Calculated properties

| formula | case | method | remark | result |
|---|---|---|---|---|
| N2H4* → NH2NH* + H* on Ir(211) precovered with 9.1 NH/nm² | 1.09 nm² cell | r²SCAN+rVV10//rev-vdW-DF2 | not checked against measurements; the layer rearranges into a higher form than its reference, and a lower one may exist | reaction energy (each species adsorbed separately) 0.31 eV |
| α-cristobalite SiO2(101) surface with 4.9 single silanol groups/nm² | reaction O-H* + SiH2(NMe2)2 → O-SiH2(NMe2)* + HNMe2 (first ligand exchange), 1.63 nm² cell | HSE06-D3(BJ)//r²SCAN+rVV10 with a ωB97M-V cluster correction | not checked against measurements; other bonds change too | reaction energy (from the separated reactants to the separated products) -0.96 eV; reaction energy (from the separated reactants to the adsorbed products, before desorption) -1.71 eV; desorption energy of the gaseous product 0.75 eV |
| elementary step Al(CH3)ClI* → Al(CH3)I* + Cl* on the Al/Cu-terminated θ-CuAl2(101) surface | - | RPBE//rev-vdW-DF2 | this method puts whole depositions too far uphill | reaction energy (each species adsorbed separately) 0.01 eV |
| reaction Si(CH3)3(OCH(CH2N(CH3)2)(CH3))* → dmap* + Si(CH3)3* on Cu(111) | dmap: 1-dimethylamino-2-propoxide | optB88-vdW//rev-vdW-DF2 | not checked against measurements | reaction energy (each species adsorbed separately) 0.46 eV |
| elementary step acac* + NH3* -> Hacac* + NH2* on the Rh(100) surface | Hacac: acetylacetone (enol), acac: acetylacetonate | r²SCAN+rVV10//rev-vdW-DF2 | not checked against measurements | reaction energy (each species adsorbed separately) -0.24 eV |
| elementary step Co(CH2CCH2)(CO)* + * → Co(CO)* + CH2CCH2* on Co(0001) | - | optB88-vdW//rev-vdW-DF2 | this method puts whole depositions too far uphill; a ligand is bound by another atom than usual; the program warned about an electronic state | reaction energy (each species adsorbed separately) 0.60 eV |
| Ge(110), with one H on each top Ge atom | etch step (*Ge)(*GeH)2GeBr + Br(g) → (*GeH)2GeBr2 + *Ge• (Br• breaking the Ge-Ge back bond), 1.36 nm² cell | RPBE//r²SCAN+rVV10 | not checked against measurements; without the halogen atom's spin-orbit coupling | reaction energy (from the separated reactants to the product) -0.91 eV |
| the reaction H2* → 2 H* on Ru(0001) precovered with 5.9 CO per nm² | 1.02 nm² cell | optB88-vdW//rev-vdW-DF2 | not checked against measurements | reaction energy (each species adsorbed separately) -0.61 eV |
| the reaction CCHCHCHCHC* → CCHCHCCHC* + H* on Mo/Si-terminated tetragonal MoSi2(110) | - | RPBE//rev-vdW-DF2 | not checked against measurements | reaction energy (each species adsorbed separately) 0.19 eV |
| the reaction HfH(cyclo[CCHCHCHCH])* → HfH* + cyclo[CCHCHCHCH]* on Hf/N-terminated HfN(100) | - | r²SCAN+rVV10//rev-vdW-DF2 | this method puts whole depositions too far uphill | reaction energy (each species adsorbed separately) 1.73 eV |
| clean MgO(100) | ligand transfer O* + NbCl5 → O-NbCl4* + Cl*, which hands Cl to a top Mg atom (originally bonded to 5 O), 1.41 nm² cell | rev-vdW-DF2//r²SCAN+rVV10 | not checked against measurements; the ligand ends on another atom | reaction energy (from the separated reactants to the product) -1.07 eV |
| amorphous CaMgSi2O6 | reaction Mg-O + NH3 → Mg-NH2 + H-O of one molecule with one Mg-O bond, at one 1.99 Å bond picked as typical, with the attacked Mg bonded to 5 O, and the leaving O to 1 Si, 1 Mg and 1 Ca at angles of 101° and 114° to the bond | rev-vdW-DF2 on r²SCAN+rVV10 geometries | the same calculation in r2SCAN+rVV10 missed its lab check on reaction energies; a learned potential made the glass; other bonds change too; the search is unsure in glasses with a metal; the product is barely a minimum | reaction energy (from the free gas and the empty glass, negative if favourable) 2.01 eV |
| amorphous phase of In2O3 | reaction In-O + NH3 → In-NH2 + H-O of one molecule with one In-O bond, lowest found in a search over such bonds | PBE0-D3(BJ) on r²SCAN+rVV10 geometries | the same calculation in r2SCAN+rVV10 missed its lab check on reaction energies; a learned potential made the glass; the search is unsure in glasses with a metal | reaction energy (from the free gas and the empty glass, negative if favourable) -0.28 eV |
| amorphous phase of SnO2 | reaction Sn-O + HBr → Sn-Br + H-O of one molecule with one Sn-O bond, at one 2.17 Å bond picked as typical, with the attacked Sn bonded to 6 O, and the leaving O to 3 Sn at angles of 101° and 106° to the bond | r²SCAN+rVV10 | this method missed its lab check on reaction energies; a learned potential made the glass; other bonds change too; the search is unsure in glasses with a metal; the molecule falls apart with no barrier | reaction energy (from the free gas and the empty glass, negative if favourable) 1.42 eV |
| reaction Al(hfac)I2* → AlI2* + hfac* on Al/Cu-terminated η2-CuAl(001) (axes b < c < a) | hfac: hexafluoroacetylacetonate | r²SCAN+rVV10//rev-vdW-DF2 | this method puts whole depositions too far uphill | reaction energy (each species adsorbed separately) 0.36 eV |
| amorphous phase of Zr2Al2O7 | reaction Zr-O + HBr → Zr-Br + H-O of one molecule with one Zr-O bond, at one 2.15 Å bond picked for a low transition state, with the attacked Zr bonded to 7 O, and the leaving O to 2 Al and 1 Zr at angles of 103° and 129° to the bond | r²SCAN on r²SCAN+rVV10 geometries | the same calculation in r2SCAN+rVV10 missed its lab check on reaction energies; a learned potential made the glass; other bonds change too; the search is unsure in glasses with a metal; the molecule splits at another bond first; the attacked bond doesn't fully break | reaction energy (from the free gas and the empty glass, negative if favourable) 0.94 eV |
| reaction TaH2Cp2* → TaHCp2* + H* on N-terminated ε-TaN(10-11) | - | RPBE//rev-vdW-DF2 | this method puts whole depositions too far uphill; an adsorbate's ring lies on the surface, and has nearly left its metal | reaction energy (each species adsorbed separately) -0.59 eV |
| Al(dmap)(CH3)* → Al(CH3)* + dmap* on Ni2Al3(10-11) terminated by Al | dmap: 1-dimethylamino-2-propoxide | optB88-vdW//rev-vdW-DF2 | this method puts whole depositions too far uphill | reaction energy (each species adsorbed separately) -0.17 eV |
| amorphous SiOCN with 11 at.% H (Si40O40N18C10H14 model) | reaction Si-N + CH3OH → Si-OCH3 + H-N of one molecule with one Si-N bond, lowest found in a search over such bonds | r²SCAN on r²SCAN+rVV10 geometries | the same calculation in r2SCAN+rVV10 missed its lab check on reaction energies; the glass is a bond-switching model | reaction energy (from the free gas and the empty glass, negative if favourable) -1.11 eV |
| Br loss from SiBr3CH3* to give SiBr2CH3* and Br* on the Si-terminated (210) facet of HfSi (axis convention b < c < a) | - | rev-vdW-DF2 | not checked against measurements | reaction energy (each species adsorbed separately) -2.07 eV |
| TiCl4 + H → TiCl3 + HCl reaction with all species adsorbed on Si/Ti-terminated Ti5Si3(0001) | - | optB88-vdW//rev-vdW-DF2 | this method puts whole depositions too far uphill; the program warned about an electronic state | reaction energy (each species adsorbed separately) 1.50 eV |
| diamond(111) that is otherwise H-covered | reaction SiH3* → SiH2* + H* (decomposition of an adsorbed fragment; the group's H moves to a surface C atom that is two bonds from its site) at two neighbouring top atoms (C-SiH3 and bare C), 0.88 nm² cell | HSE06-D3(BJ)//r²SCAN+rVV10 | not checked against measurements | reaction energy -0.51 eV |
| H transfer to the surface (SiH4* → SiH3* + H*) on the Si-terminated NiSi2(111) slab with a preadsorbed Cl layer of 9.5 atoms nm⁻² | 1.15 nm² cell | RPBE//rev-vdW-DF2 | not checked against measurements; the surface itself rearranges; the layer rearranges into a higher form than its reference, and a lower one may exist | reaction energy (each species adsorbed separately) 1.41 eV |
| F/NH-terminated β-Si3N4(0001) (6.0 F/nm², 6.0 NH/nm²) | etch step (*N)2SiF2 + H2O(g) → (*N)SiF2(OH) + *NH (H2O breaking the Si-N back bond; once the site has reacted with 1 HF; the site also has a dative bond to *NH2), 1.50 nm² cell | HSE06-D3(BJ)//r²SCAN+rVV10 | not checked against measurements; other bonds change too | reaction energy (from the separated reactants to the product) -1.06 eV; reaction energy (from the separated reactants to the product, at the best site found) -1.23 eV |
| the reaction Al(CH3)2F* → Al(CH3)F* + CH3* on Al/Ru-terminated RuAl(110) | - | optB88-vdW//rev-vdW-DF2 | this method puts whole depositions too far uphill | reaction energy (each species adsorbed separately) 0.00 eV |
| SiI3N(CH3)2(ads) → SiI2N(CH3)2(ads) + I(ads) on clean Si-terminated ZrSi2(021), axes c < a < b | - | r²SCAN+rVV10//rev-vdW-DF2 | not checked against measurements | reaction energy (each species adsorbed separately) -1.87 eV |
| amorphous phase of As2Se3 | reaction As-As + HF → As-F + H-As of one molecule with one As-As bond, at one 2.57 Å bond picked for a low transition state, with the attacked As bonded to 2 Se and 1 As, and the leaving As to 2 Se and 1 As at angles of 93° and 104° to the bond | rev-vdW-DF2 on r²SCAN+rVV10 geometries | the same calculation in r2SCAN+rVV10 missed its lab check on reaction energies; a learned potential made the glass | reaction energy (from the free gas and the empty glass, negative if favourable) 0.15 eV |
| Al(C2H5)F* dissociation to Al(C2H5)* + F* on the (110) face of Al-terminated D0₂₃ (ZrAl3-type) ZrAl3 | - | optB88-vdW//rev-vdW-DF2 | this method puts whole depositions too far uphill | reaction energy (each species adsorbed separately) 0.20 eV |
| SiI2(ads) → SiI(ads) + I(ads) on NbSi2(10-12) (Si termination, Si precoverage 15.6 nm⁻²) | 1.53 nm² cell | rev-vdW-DF2 | not checked against measurements; the surface itself rearranges; the layer rearranges into a lower form than its reference; an adsorbed state may be short-lived; the layer has a lower arrangement that the search missed; the layer is metastable | reaction energy (each species adsorbed separately) -0.46 eV |
| adsorbed HI splitting into H* and I* on the Al/Ir-terminated IrAl (110) facet precovered with 4.9 I per nm² | 1.02 nm² cell | RPBE//rev-vdW-DF2 | not checked against measurements | reaction energy (each species adsorbed separately) -0.91 eV |
| H-Si(100) surface (2×1, 1 H on each dimer atom) | etch step (*Si)2(*SiH)SiH + F2(g) → (*Si)(*SiH)SiHF + *SiF (F2 breaking the Si-Si back bond; doped with As; As in place of a subsurface Si, two bonds from the site), 1.18 nm² cell | r²SCAN+rVV10 | not checked against measurements; a state is metallic, and so sensitive to the k-mesh | reaction energy (from the separated reactants to the product, at the best site found) -6.92 eV |
| surface step AlH2(N(CH3)2)* → AlH(N(CH3)2)* + H* on the Al-terminated NiAl(100) surface | - | rev-vdW-DF2 | this method puts whole depositions too far uphill | reaction energy (each species adsorbed separately) 0.07 eV |